Calculated properties

Task: estimate the r²SCAN+rVV10 result for the band of the Si-O stretch of OH bonded to Hf and Si (mixed with the bend of OH bonded to Si; motion of the slab's own bonds; 2 modes per cell) at the reacting site after the step O-HfCl3* + H2 → O-HfHCl2* + HCl (earlier: HfCl4 binds at O-H and loses Cl as HCl) on SiO2(101) (α-cristobalite, 4.9 single silanols/nm²) (computational cell 1.6 nm² in area) (remark: such values missed their lab check in r2SCAN+rVV10; the product may have lower forms; less sure, as it couples to atoms that were held).
Answer: intensity-weighted centroid of the harmonic frequencies 851 cm⁻¹